MACE-MPA-0 (machine-learned potential) predicts that Mn incorporated on the Co sublattice in FeSi-type CoSi (1 of 16 replaced) has a substitution energy of 0.30 eV.
PBE+D3 gives P incorporated on the Si sublattice (site 2 of 3) in rhombohedral GeSi5C5Sn [R3] (1 of 10 replaced) (remark: doubtful) a total magnetization of the cell of 0.095 Bohr magnetons and a highest spin moment of any atom of 0.021 Bohr magnetons.
MACE-MPA-0 (machine-learned potential) predicts that the (100) orthorhombic HfSnO4 surface [Cmmm] (slab thickness = 13.4 Å) has a surface formation energy of 0.87 J/m^2.
GGA-PBE predicts that neutral C in an interstitial position in HfGa2-type TiAl2 (24-site supercell) has a largest displacement of a host atom of 0.102 angstrom.
r2SCAN meta-GGA predicts that the (110) surface of LiIrGa2 [Fm-3m] (10.6 Å film) (remark: doubtful: it includes the strain energy of another functional's geometry) has a surface formation energy of 1.07 J/m^2.
r2SCAN meta-GGA gives Ti2ZrSe4Te2 [C2/m] (remark: doubtful: it includes the strain energy of another functional's geometry) a ΔEf of -1.22 eV/atom.
GGA-PBE predicts that the (010) surface of IrWO5 [Amm2] (3.9 Å film) (remark: doubtful: it includes the strain energy of another functional's geometry) has a surface formation energy of 0.48 J/m^2.
GGA-PBEsol predicts that Cd incorporated on the Li sublattice in LiF (1 of 16 replaced) has a unit-cell parameter a of 4.145 angstrom, a mean dopant–neighbour distance over the 6 closest atoms of 2.327 angstrom and a ΔV_atom/V_atom of 11.12 %.